Crystal & Symmetry & System & Functional & Bader charge on Fe [e] & μ(Fe) [μ_B] & Relaxation volume [Å³] & Shortest Fe-W interatomic distance [Å] \\
\hline
W & Pm-3n & Fe_{W} center, most stable of the symmetry-inequivalent sites & r²SCAN & -0.15 & 2.47 & -4.7 & 2.79 \\